Calculations on tetragonal Bi₄Hf₂Ni₄Zr (I-42m) with r2SCAN (remark: without LO-TO splitting) yield a highest Γ-point phonon frequency of 228 cm⁻¹.

With HSE06 + SOC, we obtain for conduction electrons in hexagonal Al₃InTe₄ (P6₃mc) a S at carrier concentration 1e+18 cm⁻³ and T = 300 K of -519 μV K⁻¹, a S at carrier concentration 1e+19 cm⁻³ and T = 300 K of -323 μV K⁻¹, a S at carrier concentration 1e+20 cm⁻³ and T = 300 K of -149 μV K⁻¹ and a S at carrier concentration 1e+21 cm⁻³ and T = 300 K of -52 μV K⁻¹.

With r2SCAN+rVV10, we obtain for rhombohedral Bi₃HfK₃Se₈ (R-3m) (T = 300 K) a third- to second-order force ratio F3/F2 in percent at classical thermal displacements of 21, a Γ_4ph as a percentage of Γ_total for heat-carrying phonons of 7 and a percentage contribution of tunneling to thermal conductivity of 19.

Calculations on tetragonal Ba₈O₂₄Ti₇Zr (I4mm) with r2SCAN (remark: signs depend on the cell's orientation) yield a nonlinear optical coefficient d31 of -8.95 pm/V and a nonlinear optical coefficient d33 of -7.86 pm/V.

With r2SCAN, we obtain for tetragonal Cr₅MgS₈ (I-4m2) a net spin moment of 1.14 Bohr magnetons per atom.

With r2SCAN, we obtain for hexagonal BCdLiO₃ (T = 600 K) a median phonon group velocity (heat-carrying modes, κ_max direction) of 2.8 km/s and a median τph (heat carriers, highest-κ direction) of 2.9 ps.

Calculations on rhombohedral CuScTe₂ (R3m) (T = 300 K) with r2SCAN+rVV10 yield a lattice thermal conductivity (κl) along [100] of 5.4 W m-1 K-1, a lattice thermal conductivity along the b axis of 5.4 W m-1 K-1 and a LTC along the c-axis of 3.6 W m-1 K-1.

Calculations on hole carriers in Ge₂MgO₇Sr₂ melilite with HSE06 + SOC (remark: The holes are so heavy that they may hop rather than move in bands, which the calculation assumes) yield a S at carrier concentration 1e+18 cm⁻³ and T = 600 K of 876 μV K⁻¹, a S at carrier concentration 1e+19 cm⁻³ and T = 600 K of 678 μV K⁻¹, a S at carrier concentration 1e+20 cm⁻³ and T = 600 K of 479 μV K⁻¹ and a S at carrier concentration 1e+21 cm⁻³ and T = 600 K of 280 μV K⁻¹.

With r2SCAN+U+rVV10 and PBEsol+U, we obtain for orthorhombic Br₃KMn (Pnma) a highest LO frequency of the IR-active modes of 229 cm⁻¹.

With r2SCAN, we obtain for tetragonal LiNbO₆W (P-42₁m) a wavenumber of the most intense infrared band of 103 cm⁻¹, an integrated molar absorption coefficient of the strongest IR band of 3052 km/mol, a total infrared absorption intensity of 14328 km/mol and a highest LO frequency of the IR-active modes of 980 cm⁻¹.

Calculations on cubic Er₃Ga₂Ni₆ (Im-3m) with r2SCAN yield a TCR at 300 K of 0.36 % per K, a 77 K resistivity of 15 μΩ cm, a resistivity of a 8 nm nanowire along the most favorable of the three axes at 300 K of 130 μΩ cm, a current-weighted electron mean free path at 300 K of 3.9 nm, a τ_Drude (300 K) of 11 fs and a carrier thermal conductivity at 300 K according to the Wiedemann–Franz law of 8.3 W m-1 K-1.

With r2SCAN, we obtain for ZnMnScS4 (Imma) (at 600 K) a third- to second-order force ratio F3/F2 in percent at classical thermal displacements of 29, a Γ_4ph as a percentage of Γ_total for heat-carrying phonons of 14 and a percentage contribution of tunneling to thermal conductivity of 15.